DFT results

We ran PBEsol on Ga3GeSe2 (Immm) and found that its E_form is -0.2 eV/atom.